Crystal  Space group  System  Theory  Result
AlB2-type yttrium diboride  -  substitutional Ta impurity at the Y site, 1 in every 8 substituted  LDA (VWN)  electronic DOS in a window of about ±0.4 eV centered on the Fermi energy 0.285 states/eV per atom
tetragonal As2Rh2Y  P4/nmm  neutral Rh vacancy defect (5-fold site), 30 atoms per supercell  r²SCAN-L  electronic DOS in a window of about ±0.4 eV centered on the Fermi energy 0.546 states/eV per atom
monoclinic Ag2Al4Cu3Ti  Cm  -  r²SCAN+SOC  electronic DOS in a window of about ±0.4 eV centered on the Fermi energy 0.476 states/eV per atom
orthorhombic AgAu5Cu10  Immm  -  DFT-r2SCAN  electronic DOS in a window of about ±0.4 eV centered on the Fermi energy 0.258 states/eV per atom; mixing enthalpy with respect to Cmmm Au3Cu5 and Cmmm Ag3Cu5 -9.909 meV per atom
tetragonal CuHf4S8  I-4m2  neutral Hf vacancy defect, 26 atoms per supercell  DFT-r2SCAN  electronic DOS in a window of about ±0.4 eV centered on the Fermi energy 0.360 states/eV per atom
hexagonal CHf2Sb  P63/mmc  -  MS0  electronic DOS in a window of about ±0.4 eV centered on the Fermi energy 0.415 states/eV per atom
orthorhombic Al3GeV12  Pmmm  substitutional Ga impurity at the Al site (site 2 of 2), 1 in every 6 substituted  HSE12s  electronic DOS in a window of about ±0.4 eV centered on the Fermi energy 0.787 states/eV per atom
tetragonal AlGe4Hf2  P-4m2  substitutional Zr impurity at the Hf site, 1 in every 8 substituted  DFT-r2SCAN  electronic DOS in a window of about ±0.4 eV centered on the Fermi energy 0.258 states/eV per atom
CuInSn  R-3m  neutral H interstitial, 24-atom cell  DFT-r2SCAN  electronic DOS in a window of about ±0.4 eV centered on the Fermi energy 0.322 states/eV per atom
Zr6NbC7  R-3m  Mn substituting for Zr (site 1 of 3), 1 in 18  DFT-PBEsol  electronic DOS in a window of about ±0.4 eV centered on the Fermi energy 0.240 states/eV per atom; spin polarisation of the electronic states near the Fermi level 2.59 %; total spin magnetic moment of the cell 2.597 μ_B; maximum atom-resolved spin moment 2.439 μ_B
monoclinic Hf2S8VZr  P2/m  -  DFT-r2SCAN  electronic DOS in a window of about ±0.4 eV centered on the Fermi energy 0.243 states/eV per atom; spin polarisation of the electronic states near the Fermi level 72.96 %; maximum atom-resolved spin moment 1.233 μ_B
tetragonal Mg2Pt3Zr  P4/mmm  substitutional Hf impurity at the Zr site, 1 in every 4 substituted  DFT-HSE06  electronic DOS in a window of about ±0.4 eV centered on the Fermi energy 0.387 states/eV per atom